Simulation summary

Calculations on a (11-20)-oriented surface of Na<sub>3</sub>LuCl<sub>6</sub> (space group R-3) (14.0-Å-thick slab) with PBEsol yield a nearest-neighbor distance averaged over all atoms of 2.593 Å, a z<sub>max</sub> − z<sub>min</sub> of the slab's atomic positions of 12.95 Å and a minimum interatomic distance of 2.455 Å.